Computed values

crystal	space group	system	functional	remark	result
orthorhombic Nb2NaKO4F4	Pnma	-	r2SCANh	-	volume 14.2 Å³ per atom
cubic Ir2Sr2O7	Fd-3m	-	r2SCAN meta-GGA	-	calculated energy band gap 0.00 eV
π-terbium orthoborate	C2/c	-	r2SCAN, at 300 K with vibrations	-	equilibrium volume at 300 K (r2SCAN + phonons) 11.14 Å³ per atom
orthorhombic Zr2Sc5N8	Immm	-	r2SCAN meta-GGA	-	enthalpy of formation -1.82 eV per atom
orthorhombic InZnCsAs2	Pnma	carriers: electrons	HSE06 with spin-orbit coupling where it matters, at 300 K	-	conduction-band DOS effective mass from HSE06 0.07 m_e
orthorhombic FeW4B4	Amm2	-	r2SCAN meta-GGA	-	net magnetization 0.00 μ_B/atom
rhombohedral Cd2Hg15Cs2	R-3m	-	r2SCAN, for the best-conducting or the mean polarisation	above a zero of ε1 at 0.32 eV that is too damped to count	energy of the lowest-lying plasmon mode for the most conducting or the mean polarization 6.30 eV
rhombohedral InBiGe2Te6	R3	temperature: 900, bands: hse06, carriers: electrons, doping: 19	r2SCAN's bands fitted to HSE06's (with spin-orbit coupling)	-	HSE06 band gap of the underlying bands, including spin–orbit coupling 1.03 eV
VO2	Pbcn	j: 0.9, double counting: following, bands: r2scan, kelvin: 600	r2SCAN+DMFT at 600 K with J = 0.9 eV	-	relative change in resistivity for a tenfold reduction in the assumed scattering rate 11 %; electronic contribution to the thermal conductivity of the paramagnetic phase at 600 K (DMFT) 2.8 W m-1 K-1
orthorhombic Zr3S4	Cmmm	-	r2SCAN meta-GGA	-	density ρ 4.84 g cm⁻³; energy relative to the most stable decomposition products 54 meV/atom; cohesive energy (E_coh) 5.92 eV per atom; N(E_F) 0.48 per eV per atom
cubic RhMnTe	F-43m	-	r2SCAN meta-GGA	-	calculated energy band gap 0.00 eV
tetragonal GaBe2LiSe4	I-4	temperature: 300	Boltzmann equation in r2SCAN+rVV10	-	average lattice thermal conductivity at 300 K (r2SCAN+rVV10) 19.0 W m-1 K-1; smallest principal value of the lattice thermal conductivity tensor at 300 K from the Boltzmann transport equation with r²SCAN 17.42 W m-1 K-1; r2SCAN Boltzmann-transport lattice thermal conductivity anisotropy (highest/lowest direction) at 300 K 1.14; mean phonon Γ/ω at 300 K (r2SCAN BTE) 0.58 %; ratio of coherence conductivity κ_c to total lattice thermal conductivity κ_L at 300 K (BTE with the r2SCAN functional) 0.35 %
orthorhombic gadolinium aluminate	-	-	Boltzmann equation in r2SCAN	-	ratio of coherence conductivity κ_c to total lattice thermal conductivity κ_L at 300 K (BTE with the r2SCAN functional) 6.55 %; mean phonon Γ/ω at 300 K (r2SCAN BTE) 1.77 %
monoclinic MnCO3 (manganese carbonate)	P2/c	-	HSE06 hybrid DFT	-	phonon mean free path at 50% cumulative lattice thermal conductivity at 300 K (BTE, HSE06) 10.7 nm; relative weight of the four-phonon channel in the scattering of phonons that carry heat, from HSE06-based Boltzmann transport at 300 K 20.2 %
rhombohedral Mo6SrS8	R-3	-	r2SCAN meta-GGA	-	density ρ 5.25 g cm⁻³; energy relative to the most stable decomposition products -40 meV/atom; cohesive energy (E_coh) 5.00 eV per atom; N(E_F) 0.37 per eV per atom
Heusler SnFeCo2(311)	Fm-3m	-	r2SCAN meta-GGA	-	surface energy γ 1.86 J m-2